Calculated properties

With r²SCAN, we obtain for orthorhombic Li2AuTaSe2S2 in Fmm2, no. 42 (fixed Li2AgTaSe2S2 cell) an average electron effective mass of 0.39 mₑ.
With GGA-PBEsol, we obtain for MnTiF6 in P-1 (-2% biaxial strain in the (010) plane) an a of 5.317 angstrom, a unit-cell parameter b of 5.305 angstrom, a lattice constant c of 5.420 angstrom, a ρ of 3.254 g/cm^3, a mean distance to the closest neighbouring atom of 1.898 angstrom and a shortest center-to-vertex distance in the Ti coordination polyhedron of 1.875 angstrom. In experiments on unstrained MnTiF6 (VF3 type, R-3c), the density is 3.09 g/cm³ (powder, X-ray density).
With HSE12s, we obtain for TaMoSi2C4 in P3m1 (at 6 GPa) a mean density of states in a window of roughly ±0.2 eV centred on E_F of 0.301 states/eV per atom.
Calculations on orthorhombic ordered In0.8Al0.2P0.8Sb0.2 in Imm2, no. 44 (+1.5% equibiaxial strain in (001)) with PET-MAD-S 1.6 (machine-learned potential) yield a strain energy per atom of 3.021 meV per atom and a direction-averaged in-plane stress σ_ip (positive for tension) of 1.225 GPa.
Calculations on rhombohedral ordered Hf0.75Zr0.25Se2 in R-3m, no. 166 with r²SCAN+D3(BJ) yield a median optical excitation energy of 3.589 eV.
With PET-OMat-S (machine-learned potential), we obtain for tetragonal VSnS4 in I-4, no. 82 (remark: without LO-TO splitting) a highest optical phonon frequency at Γ of 437 1/cm.
Calculations on tetragonal SrAgTeI in P4/nmm, no. 129 with PBEsol+D3(BJ) (remark: without LO-TO splitting) yield a highest optical phonon frequency at Γ of 147 1/cm.
Calculations on monoclinic ordered Sn0.2Ge0.2Si0.6 in C2/m, no. 12 with GGA-PBEsol (remark: doubtful: the gap is so narrow that the bands may be inverted) yield an average electron effective mass of 0.24 mₑ.
Calculations on orthorhombic Ni4VSi3 in Cmm2, no. 35 with WC (remark: doubtful: it includes the strain energy of another functional's geometry) yield an E_form of -0.4 eV/atom.
With rMS-RPBEl, we obtain for trigonal Rb2NaCoH6 in P-3m1, no. 164 a median optical excitation energy of 7.103 eV.
Calculations on LaCuS2 in P63/mmc with GGA-PBEsol yield a median optical excitation energy of 5.260 eV.
Calculations on tetragonal Si in P42/mnm, no. 136 with AM05 yield a median optical excitation energy of 3.751 eV and a structural energy difference relative to the P43212 form of -11.24 meV per atom.